DFT results

Compound & Space group & System & lab value & Method & Remark & Result \\
\hline
NbSiC2 & P63mc, no. 186 & - & - & DFT (PBE) & - & density of states within about 0.2 eV of the Fermi level 0.443 states/eV per atom \\
ordered PbS0.25Se0.75 & Pmm2, no. 25 & - & - & rev-vdW-DF2 & doubtful & mean electron effective mass 0.14 m_e \\
Sc5GaN6 & Amm2, no. 38 & (001) in-plane biaxial strain of -0.5% & - & DFT (PBEsol) & - & mean electron effective mass 0.47 m_e \\
carbon & - & two-dimensional (2D) nanosheet, uniaxial strain εyy = +4.8%, y in-plane and ⊥ shortest lattice vector & - & PET-OMAD-S (machine-learned potential) & without LO-TO splitting & highest zone-center phonon frequency 1497 cm-1 \\
V3C2F & P-4m2, no. 115 & (001) in-plane biaxial strain of +1.2% & - & DFT (PBE) & - & lattice constant a 2.811 Å; lattice constant c 8.012 Å; density 5.138 g/cm³; mean distance to the nearest neighbour 2.111 Å; shortest distance from V to its first shell of neighbours 2.057 Å; longest distance from V to its first shell of neighbours 2.226 Å \\
Fe2BiSbO6 & Cm, no. 8 & - & - & DFT (PBE) & - & volume 14 Å³/atom \\
ZrWS2Se2 & Pm, no. 6 & - & - & r2SCAN+D3(BJ) & - & formation energy -1.0 eV/atom \\
SnSi4C5 & I-4m2 & - & - & GFN1-xTB (tight binding) & - & hole mass (harmonic mean over directions) 0.791 m_e; shear modulus (Hill average) 119.7 GPa; Young's modulus (Hill average) 298.4 GPa; elastic constant C11 409.0 GPa; elastic constant C12 57.39 GPa \\
Ir3LaGeSi & P63/mmc, no. 194 & - & - & DFT (PBEsol) & - & volume 17 Å³/atom \\
Ga2In6Te7S & Amm2, no. 38 & - & - & PET-OMat-S (machine-learned potential) & - & formation energy -0.3 eV/atom \\
rock-salt mercury sulfide & Fm-3m, no. 225 & - & HgS (cinnabar, P3121): longitudinal speed of sound = 2.4 km/s, transverse speed of sound = 1.27 km/s; HgS (phase not stated): Debye temperature = 152 K (calorimetric, extrapolated to 0 K) & DFT (PBEsol) & - & elastic constant C44 24.34 GPa; Poisson's ratio (Hill average) 0.379; longitudinal speed of sound in a polycrystal 3.432 km/s; transverse speed of sound in a polycrystal 1.513 km/s; elastic Debye temperature 185.9 K \\
InSc3B2N6 & C2, no. 5 & - & - & r2SCAN meta-GGA & - & formation energy -0.9 eV/atom \\